Calculated properties

CuPt₄S₈ in No. 166
functional: r2SCAN
ε″ (interband, 0.5 eV): 17
ε″ (interband, 0.75 eV): 13
ε″ (interband, 1 eV): 14
ε″ (interband, 1.25 eV): 8.0
ε″ (interband, 1.5 eV): 8.2
ε″ (interband, 2 eV): 12

Ba₃In(BO₃)₃ in No. 148
functional: r2SCAN
energy separation ΔE to the next valence band: 0.00 eV

Cr₂Pd₆Pt in No. 69
functional: r2SCAN
principal EFG component Vzz at the Cr site: 2.33 ×10²¹ V/m²
Cr quadrupolar asymmetry parameter ηQ: 0.18
absolute value of eQV_zz/h at the chromium nucleus: 8.45 MHz
frequency of the uppermost Cr NQR line: 4.25 MHz

ZrPtAl in No. 190
functional: r2SCAN
optical reflectivity R at 450 nm: 51 %
optical reflectivity R at 550 nm: 59 %
optical reflectivity R at 633 nm: 55 %
optical reflectivity R at 650 nm: 55 %

Ba₂ScNpS₆ in No. 14
functional: r2SCAN+rVV10
principal EFG component Vzz at the Ba site: -3.79 ×10²¹ V/m²
Ba quadrupolar asymmetry parameter ηQ: 0.91
absolute value of eQV_zz/h at the barium nucleus: 21.6 MHz
frequency of the uppermost Ba NQR line: 12.2 MHz
principal EFG component Vzz at the Sc site: -0.40 ×10²¹ V/m²
Sc quadrupolar asymmetry parameter ηQ: 0.05

BaY₃Ru in No. 51
functional: r2SCAN
total magnetic moment per atom: 0.12 μB per atom

TiPd5Zn4 in P4/mmm
functional: r2SCAN
bulk modulus B: 162 GPa

MgNiGa2 in Cmcm
functional: r2SCAN
bulk modulus B: 95 GPa